First-principles data

formula  symmetry  case  method  remark  formation energy per atom relative to the parent bulk crystal at 0 K [eV per atom]  excess energy per unit nominal surface area at 0 K [J/m2]
NiSi  Pnma, #62  free-standing 0.74 nm diameter [001] nanowire, Ni₁₀Si₁₀ per period, 20 atoms in total  RPBE on rescaled r²SCAN geometries  not checked against measurements; partly reconstructed from the ideal cut  0.704  1.69
CoAl  Pm3̄m, #221  free-standing 0.8 nm thick (110) film, 4 monolayers  RPBE on rescaled PBEsol geometries  not checked against measurements  0.364  2.00
WC  P-6m2  free-standing 0.44 nm thick (11-20) film, 3 atomic layers  PBEsol on rescaled r²SCAN geometries  not checked against measurements  1.247  4.22
Rh  Fm-3m  free-standing 1.32 nm thick (111) film, 6 atomic layers  DFT (r2SCAN)  not checked against measurements; magnetic here, unlike the bulk, perhaps spuriously  0.289  2.21
Pt  Fm-3m  free-standing 0.42 nm thick (110) film, 3 atomic layers  DFT (PBEsol)  not checked against measurements  1.076  2.38
TiSi₂  Fddd, #70  free-standing 1.07 nm thick (001) film, slab of 5 atomic planes, indexed with a shortest and c longest  PBEsol on rescaled r²SCAN geometries  not checked against measurements  0.349  2.15
TaP  I4₁md, #109  free-standing 0.65 nm diameter [110] nanowire, Ta₅P₅ per period, 10 atoms in total  PBEsol on rescaled r²SCAN geometries  not checked against measurements; partly reconstructed from the ideal cut  1.119  1.88
Co  Fm3̄m, #225  free-standing 0.73 nm diameter [100] nanowire, 14 atoms per unit cell  RPBE on rescaled PBEsol geometries  not checked against measurements  0.878  2.36